Calculated properties

We ran r2SCAN on Ta replacing Ti in D019 Ti$_3$Al (-2.25% (0001) epitaxial strain, dopant fraction 1/18) (remark: doubtful: it includes the strain energy of another functional's geometry) and found that its substitution energy is 0.17 eV.

When the (11-20) surface of ScYAlN3 (P3m1) (7.9 Å film) is calculated with PBEsol, the electron affinity is 2.54 eV.